Simulation summary

- Hf2Zr2C3N (R-3m), +0.5% biaxial strain in the (0001) plane: PBEsol average volume per atom 12.4 Å³ per atom
- ordered InP0.5As0.5 (P-4m2): r2SCAN Hill-averaged shear modulus GH 31.50 GPa, VRH-averaged elastic modulus E 81.00 GPa, elastic stiffness constant C11 112.2 GPa, elastic stiffness constant C12 27.72 GPa, elastic stiffness constant C13 49.26 GPa
- Ag3Cd (P6_3/mmc), under uniaxial strain of +1% in the [11-20] direction: PBEsol a-axis length 5.794 angstrom, cell parameter along the c axis 4.743 angstrom, crystal density 10.42 g/cm^3, mean nearest-neighbour distance 2.879 angstrom, minimum first-shell distance around Cd 2.896 angstrom, longest Cd bond length in the first coordination shell 2.930 angstrom
- fcc nickel: PBE elastic stiffness constant C12 157.2 GPa, elastic stiffness constant C44 130.6 GPa, maximum site-projected spin moment 0.673 μB, ν (Hill average) 0.291, vL (polycrystal) 6.023 km/s, isotropic aggregate VS 3.270 km/s; vs lab value: C12 147 GPa (fcc, single crystal), C44 118.5 GPa (single crystal, magnetically saturated), ordered moment 0.6 μB (fcc, for Ni, 0 K, neutron diffraction), Poisson's ratio 0.31 (fcc), longitudinal speed of sound 5.63 km/s (polycrystal, 293 K), transverse speed of sound 2990 m/s (polycrystal, unmagnetized)